First-principles data

[PBE] rhombohedral Mn2P2S3Se3 (space group R3) (remark: doubtful): hole effective mass m_h* harmonically averaged over directions = 0.972 m0
[PBEsol] LiAgCO3 (space group P1), P1 order with 67% unlike pairs (remark: doubtful): hole effective mass m_h* harmonically averaged over directions = 2.860 m0
[TPSS] CsAu3O2 (space group P-3m1): hole effective mass m_h* harmonically averaged over directions = 0.643 m0
[PBEsol] ZnSO4 (space group F-43m), at 1.5 GPa (remark: doubtful): hole effective mass m_h* harmonically averaged over directions = 6.689 m0
[LDA] cubic Bi2O3 (space group Fd-3m): hole effective mass m_h* harmonically averaged over directions = 2.554 m0
[PBE] monoclinic Ti3SiO8 (space group C2/m), (001) in-plane biaxial strain of -0.8%: hole effective mass m_h* harmonically averaged over directions = 2.674 m0, E_strained − E_unstrained = 1.532 meV atom⁻¹, average in-plane stress (tensile positive) = -2.858 GPa
[PBE+D3(BJ)] monoclinic BeHgZn2Te4 (space group C2), (001) in-plane biaxial strain of +0.8%: hole effective mass m_h* harmonically averaged over directions = 0.193 m0, E_strained − E_unstrained = 1.141 meV atom⁻¹, average in-plane stress (tensile positive) = 0.768 GPa
[r²SCAN] monoclinic Zr2TiGeO8 (space group Cm), (100) in-plane biaxial strain of +3% (remark: doubtful): hole effective mass m_h* harmonically averaged over directions = 6.043 m0, E_strained − E_unstrained = 13.98 meV atom⁻¹
[PBEsol] orthorhombic BaSnZr2O6 (space group Pmm2), (001) in-plane biaxial strain of +0.5% (remark: doubtful): hole effective mass m_h* harmonically averaged over directions = 2.226 m0
[PBE] Hf2ZrTiS8 (space group P2/m): hole effective mass m_h* harmonically averaged over directions = 0.584 m0
[PBEsol] cubic Ca3NAs (space group Pm-3m): hole effective mass m_h* harmonically averaged over directions = 0.187 m0, modulus of rigidity (Hill average) = 55.55 GPa, Young's modulus E in the Hill approximation = 129.9 GPa, C11 = 152.0 GPa, C12 = 22.27 GPa
[LAK] calcite CaCO3 (space group R-3c): hole effective mass m_h* harmonically averaged over directions = 2.701 m0